| Crystal | Symmetry | Case | Theory | Remark | Base-10 logarithm of the diffusivity D (m²/s) at 100 °C | Base-10 logarithm of the diffusivity D (m²/s) at 400 °C | Base-10 logarithm of the diffusivity D (m²/s) at 800 °C | Activation energy for diffusion from the Arrhenius slope at 400 °C [eV] | log10 D_0 (D_0 in m²/s, T = 400 °C) |
|---|---|---|---|---|---|---|---|---|---|
| Ti2N | P42/mnm | Cl migration by the interstitial mechanism, at rest Cl takes a site of N and pushes that atom out, in the fastest direction, along [001] | PBEsol + harmonic transition-state theory on rescaled r2SCAN geometries and vibrations | not checked against measurements; the lowest interstitial has a host atom off its site, which may take a high barrier to reach; in the undisturbed crystal it would dissolve less, bind to vacancies more strongly and perhaps move faster; one saddle of the network is mostly a move of host atoms, with an assumed prefactor; reaching this path from the most stable site may cost more | -12.0 | -9.9 | -8.9 | 0.35 | -7.3 |